Computed values

Q: What does DFT (r2SCAN) give for Au₄Cu₂La (P2₁/c, #14)?
A: The formation energy from the elements is -0.4 eV per atom.

Q: What does DFT (r2SCAN) give for VNb₁₂O₁₂ (Im3̄m, #229)?
A: The formation energy from the elements is -2.1 eV per atom.

Task: estimate the DFT (r2SCAN) result for Ag₂CuHf (P4/nmm, #129).
Answer: formation energy from the elements -0.1 eV per atom

Task: estimate the r2SCAN+U result for V₆BaO₁₆ (P1̄, #2).
Answer: formation energy from the elements -2.4 eV per atom

Task: estimate the r2SCAN+U result for La₂CuSe₄O₁₂ (P2₁/c, #14).
Answer: formation energy from the elements -1.8 eV per atom

Q: What does DFT (r2SCAN) give for YGa3O6 (P21/c)?
A: The formation energy from the elements is -2.5 eV per atom.

Task: estimate the r2SCAN+rVV10 result for AgRu₂P₃ (P4₂/mmc, #131).
Answer: formation energy from the elements -0.2 eV per atom

Q: What does hybrid DFT (HSE06) give for Sc₈MgK₁₀GeS₂₀ (P2, #3)?
A: The formation energy from the elements is -1.8 eV per atom.

Q: What does r2SCAN+rVV10 give for AlCu₃As₂ (Amm2, #38)?
A: The formation energy from the elements is -0.2 eV per atom.

Q: What does DFT (r2SCAN) give for Y2CrZrO6 (P21/c)?
A: The formation energy from the elements is -3.3 eV per atom.

Task: estimate the r2SCAN+rVV10 result for Mg3O2(SeO3) (Pnma).
Answer: formation energy from the elements -2.3 eV per atom

Task: estimate the r2SCAN+rVV10 result for V₂MgSe₄ (P2/c, #13).
Answer: formation energy from the elements -1.1 eV per atom

Q: What does r2SCAN+rVV10 give for IrAu₃OF₄ (P1̄, #2)?
A: The formation energy from the elements is -0.9 eV per atom.

Q: What does hybrid DFT (HSE06) give for RuFeNiMgO₆ (R3, #146)?
A: The formation energy from the elements is -1.6 eV per atom.

Q: What does r2SCAN+U give for Cr2GeO5 (P-1)?
A: The formation energy from the elements is -2.2 eV per atom.

Q: What does r2SCAN+rVV10 give for SnHg₂Cu₂O₅ (P1, #1)?
A: The formation energy from the elements is -0.9 eV per atom.

Q: What does DFT (r2SCAN) give for Ca₄P₂Se (Pnma, #62)?
A: The formation energy from the elements is -1.6 eV per atom.

Task: estimate the DFT (r2SCAN) result for MnSb2 (Pa-3).
Answer: formation energy from the elements -0.1 eV per atom

Q: What does r2SCAN+U give for NiY₃O₆ (R3̄, #148)?
A: The formation energy from the elements is -3.2 eV per atom.

Q: What does DFT (r2SCAN) give for Co₂FeNb₂Sb₃ (R3m, #160)?
A: The formation energy from the elements is -0.1 eV per atom.

Q: What does DFT (r2SCAN) give for Ga₃NiMn₅V₃ (I4̄m2, #119)?
A: The formation energy from the elements is -0.3 eV per atom.

Task: estimate the r2SCAN+U result for TlFeO₄C (Pca2₁, #29).
Answer: formation energy from the elements -1.5 eV per atom

Task: estimate the DFT (r2SCAN) result for PtY₂O₅ (C2/m, #12).
Answer: formation energy from the elements -2.6 eV per atom

Task: estimate the DFT (r2SCAN) result for SnTiSi (Cmcm, #63).
Answer: formation energy from the elements -0.4 eV per atom

Task: estimate the r2SCAN+rVV10 result for MgYCl₄ (P3̄m1, #164).
Answer: formation energy from the elements -2.3 eV per atom

Task: estimate the r2SCAN+rVV10 result for ZnSr₂I₆ (P1̄, #2).
Answer: formation energy from the elements -1.5 eV per atom

Task: estimate the DFT (r2SCAN) result for K₈SrCdW₄ReO₂₄As (P1, #1).
Answer: formation energy from the elements -2.2 eV per atom

Q: What does DFT (r2SCAN) give for LaAu3C3 (R-3m)?
A: The formation energy from the elements is -0.2 eV per atom.

Task: estimate the DFT (r2SCAN) result for Ba₅CAs₂ (I4₁/a, #88).
Answer: formation energy from the elements -0.8 eV per atom

Task: estimate the DFT (r2SCAN) result for FeWSi₂ (P2₁, #4).
Answer: formation energy from the elements -0.2 eV per atom

Q: What does r2SCAN+U+rVV10 give for VZn₃O₅ (P1̄, #2)?
A: The formation energy from the elements is -1.9 eV per atom.

Task: estimate the DFT (r2SCAN) result for Ag3CdFe3F14 (R-3m).
Answer: formation energy from the elements -2.2 eV per atom